Computed values

| formula | space group | case | functional | remark | result | measured |
|---|---|---|---|---|---|---|
| FeLiO2 | I4_1/amd | - | PBEsol | - | lattice parameter a 3.988 Å; c-axis lattice parameter 8.126 Å; crystal density 4.870 g/cc; mean nearest-neighbour distance 1.953 Å | a = 4.057, c = 8.759 Å (α, ordered tetragonal, annealed at 570 C); FeLiO2 (cubic, Fm-3m): density 4.368 g/cm³ (single crystal) |
| ZnNi3La2Sb4 | P-4m2 | - | SOGGA | - | DOS near EF (about ±0.2 eV) 0.390 states/eV per atom | - |
| SnGe8Si3 | P3m1 | - | GFN1-xTB (tight binding) | - | elastic constant C44 23.74 GPa; Poisson's ratio (Voigt–Reuss–Hill average) 0.324; empirically predicted hardness HV 4.161 GPa; speed of sound (longitudinal, polycrystalline) 4.873 km/s; transverse acoustic velocity vT in polycrystalline form 2.487 km/s; Debye temperature from elastic constants 286.2 K | - |
| Pb4Pd3 | R-3m | same cell size and shape as Pd3Sn4 | SCAN | - | DOS near EF (about ±0.2 eV) 0.368 states/eV per atom | - |
| cubic Hf3N4 | - | +1.5% biaxial strain parallel to (110) | HSE06 | - | crystal density 12.83 g/cc; mean nearest-neighbour distance 2.183 Å; shortest bond length from Hf to its first coordination sphere 2.181 Å; maximum first-shell bond length around hafnium 2.528 Å; ε⊥ (normal to the (110) plane) -0.961 % | unstrained Hf3N4 (cubic (c-Hf3N4), I-43d): density 13.06 g/cm³ |
| GaCuPt2 | P4/mmm | - | LDA | - | volume per atom 13.5 Å3/atom | - |
| CoPbNaH6 | F-43m | - | vdW-DF-C09 | - | volume per atom 10.3 Å3/atom | - |
| La2Sb2Te3 | R-3m | - | rVV10 | without LO-TO splitting | highest optical phonon frequency at Γ 132 cm⁻¹ | - |
| AlPd2Nb | P6_3/mmc | - | r2SCAN | - | volume per atom 16.1 Å3/atom | - |
| Sr2OTe | P4/nmm | - | GW (G0W0 from PBEsol) | - | strong-absorption onset (α = 10 μm⁻¹) 4.221 eV; reflectance at 589 nm 14.24 %; refractive index at 589 nm 2.212; extinction coefficient at 589 nm 0.000; refractive index at 193 nm 2.457; extinction coefficient at 193 nm 1.386 | - |
| Rh4Y3CeP4 | C2 | +2% biaxial strain parallel to (001) | PBEsol | doubtful: the average over energy may be far from the value at the Fermi level itself, and can even change the other way | DOS near EF (about ±0.4 eV) 0.951 states/eV per atom | - |
| MgMnSi | P4/nmm | +2.4% uniaxial strain along [001] | rVV10 | - | strain energy 3.703 meV/atom; σ (uniaxial, tension positive) 3.184 GPa | - |